DFT results

surface-fluorinated β-Ga$_2$O$_3$(010), 11.6 F nm⁻², ligand transfer F* + SiH4 → H* + SiH3F, which hands H to a top Ga atom (originally bonded to 3 F and 2 O), simulation cell with a 1.37 nm² cross-section parallel to the surface
functional: HSE06-D3(BJ)//r²SCAN+rVV10
remark: r2SCAN+rVV10 missed its lab check on barriers; the surface is metastable, as it has a lower form
reaction barrier with respect to the adsorbed reactant: 0.41 eV
transition-state energy vs. reactants at infinite separation: -0.21 eV
reverse reaction barrier with the products still adsorbed: 0.87 eV
effective barrier including desorption, defined as the largest rise from any state to a later state: 0.76 eV

unpassivated Pt(111) surface, reaction Co(C5H5)(CO)* → Co(C5H5)* + CO* (further dissociation; following CoCp(CO)2 → Co(C5H5)(CO)* + CO*; the grafted Co is bonded to three Pt of the surface), cell cross-section 1.07 nm² parallel to the surface
functional: rev-vdW-DF2//r²SCAN+rVV10
remark: not checked against measurements; its electronic state is in doubt
E$_a$ (relative to the path's starting point): 0.36 eV
reverse activation barrier E$_a$(rev): 0.60 eV

HfAl$_2$O$_5$ glass, reaction Hf-O + NH3 → Hf-NH2 + H-O of one molecule with one Hf-O bond, at the bond with the lowest TS energy found
functional: rev-vdW-DF2 on r²SCAN+rVV10 geometries
remark: barely checked against measurements; a learned potential made the glass; probably about 0.2 eV too low, to judge by coupled cluster on molecules; the search is unsure in glasses with a metal; the molecule may have easier ways to react; the attacked bond doesn't fully break; a higher saddle may lie on the way
activation energy relative to the molecule's lowest-energy state next to the bond: 0.48 eV

α-cristobalite SiO2(101) with 4.9 single silanols per nm², reaction O-H* + W(NtBu)2(NMe2)2 → O-W(NtBu)(NHtBu)(NMe2)2* (addition across a double bond), 1.63 nm² cell
functional: rev-vdW-DF2//r²SCAN+rVV10
remark: not checked against measurements
ΔE‡ relative to the adsorbed reactants: 0.30 eV
relative energy of the TS (separated reactants = 0): -0.75 eV
reverse activation barrier E$_a$,r: 0.57 eV
overall activation energy (maximum energy increase from any state to any later state): 0.30 eV